DFT results

Formula & Space group & Case & Theory & Remark & Result \\
\hline
HfRhSn & Pnma & - & r2SCAN & - & density of states within about 0.4 eV of the Fermi energy 0.534 states/eV per atom; Voigt–Reuss–Hill shear modulus 52.08 GPa; E$_{Hill}$ 138.1 GPa; Poisson's ratio from the Hill-averaged bulk and shear moduli 0.326; longitudinal sound speed in the polycrystalline material 4.177 km/s; S-wave velocity of the polycrystalline material 2.122 km/s \\
FePtNi14 & Amm2 & -2.25% biaxial strain in the (100) plane & HSE06 & - & density of states within about 0.4 eV of the Fermi energy 0.266 states/eV per atom; spin polarisation in the vicinity of the Fermi level -18.07 %; highest spin moment of any atom 3.315 μ_B \\
Rb$_{2}$NiF$_{5}$ & P4/mmm & opposite spins on successive (100) layers & PBEsol & - & density of states within about 0.4 eV of the Fermi energy 0.256 states/eV per atom; highest spin moment of any atom 0.204 μ_B; relative energy E$_{rel}$ (FM-initialized state taken as zero) -3.29 meV per Ni atom \\
Ta$_{5}$Ga$_{6}$ & Cmmm & - & N12 & - & density of states within about 0.4 eV of the Fermi energy 0.457 states/eV per atom \\
Al$_{3}$SbAs$_{2}$ & P-3m1 & P3m1-type order, 17% pairs of dissimilar atoms & HSE06 & - & density of states within about 0.4 eV of the Fermi energy 0.243 states/eV per atom \\
C$_{4}$N$_{5}$O$_{3}$ & P-1 & pressurized to 4.5 GPa & PBEsol+D3 & - & density of states within about 0.4 eV of the Fermi energy 0.192 states/eV per atom \\
Fe2AgGa3 & P4/mmm & spins ferromagnetic & EV93 & - & density of states within about 0.4 eV of the Fermi energy 0.764 states/eV per atom; spin polarisation in the vicinity of the Fermi level -42.93 %; highest spin moment of any atom 0.486 μ_B \\
Ti$_{3}$S$_{5}$ & C2/c & - & PBEsol & doubtful: the average over energy may be far from the value at the Fermi level itself, and can even change the other way & density of states within about 0.4 eV of the Fermi energy 0.601 states/eV per atom \\
MnCu2NiTe4 & P-42m & - & PBEsol & - & density of states within about 0.4 eV of the Fermi energy 0.658 states/eV per atom; highest spin moment of any atom 2.997 μ_B \\
Zr$_{2}$WReS$_{8}$ & Pmm2 & - & vdW-DF3-opt2 & - & density of states within about 0.4 eV of the Fermi energy 0.434 states/eV per atom \\
WRu$_{3}$O$_{8}$ & C2/m & pressurized to 5 GPa & r2SCAN & - & density of states within about 0.4 eV of the Fermi energy 0.522 states/eV per atom \\
FeCoRuGe & R3m & - & LDA & - & density of states within about 0.4 eV of the Fermi energy 0.962 states/eV per atom; spin polarisation in the vicinity of the Fermi level -50.80 %; highest spin moment of any atom 2.721 μ_B \\
MnZn$_{12}$ & Im-3 & - & BLYP & - & density of states within about 0.4 eV of the Fermi energy 0.407 states/eV per atom; spin polarisation in the vicinity of the Fermi level -10.72 %; highest spin moment of any atom 2.715 μ_B \\
Cr$_{5}$Ge$_{3}$ & I4/mcm & - & PBEsol & - & density of states within about 0.4 eV of the Fermi energy 1.086 states/eV per atom \\
ordered SrMgZn$_{0.5}$Hg$_{1.5}$Si$_{2}$ & Cm & - & PBEsol & - & density of states within about 0.4 eV of the Fermi energy 0.210 states/eV per atom \\
Mn$_{3}$Pt$_{5}$ & P2/m & - & r2SCAN & - & density of states within about 0.4 eV of the Fermi energy 0.514 states/eV per atom; highest spin moment of any atom 3.969 μ_B \\